First-principles data

film of AlB2-type YSi2(11-20) on BeP2(110) | r2SCAN+rVV10 (remark: this method failed a lab check: work of separation) | work of separation (WoS) 0.87 J/m^2
Ca4P2O(101)/Mg2Sn(111) heterojunction | r2SCAN+rVV10 with HSE06 band edges | VBM of Ca4P2O relative to Mg2Sn -1.19 eV | CBM of Ca4P2O relative to Mg2Sn 0.80 eV
Ge/GaAs0.875Sb0.125 on Ge(110) | HSE06 with spin–orbit coupling (remark: this method failed a lab check: barrier for electrons) | CBM of GaAs0.875Sb0.125 relative to Ge -0.005 eV
amorphous Ti0.8Y0.2O1.9/monolayer MoS2 stack | dielectric-dependent PBE0 (remark: a learned potential made the glass; this method failed its lab check) | computed insulator band gap 4.924 eV
interface of PbGe0.75Zr0.25O3 with Na0.5K0.5TaO3, pseudomorphic on Na0.5K0.5TaO3(001) | a dielectric-dependent hybrid with spin–orbit coupling (remark: this method failed a lab check: barrier for electrons) | CBM of Na0.5K0.5TaO3 relative to PbGe0.75Zr0.25O3 -0.142 eV
film of FeRh(100) on Sr2NI(11-20) | r2SCAN+rVV10 | shortest interatomic distance across the interface 2.71 angstrom | interface dipole 2.11 eV
PdSi contact to Si(111), with N segregation | r2SCAN | interfacial energy 0.83 J/m^2
Ti2In5 contact to AlGaN2(10-10) | r2SCAN with HSE06 band edges (remark: this method failed its lab check) | n-type Schottky barrier 1.46 eV | p-type Schottky barrier 2.72 eV